Compound & Space group & Functional & Remark & Energy of mixing from Na2LaReN4 and Na2LaTcN4 in the I-4 structure [meV/atom] \\
\hline
ReTcLa$_2$Na$_4$N$_8$ & C2 & DFT (PBEsol) & doubtful: the cell and its end members may not have kept one structure & 0.108 \\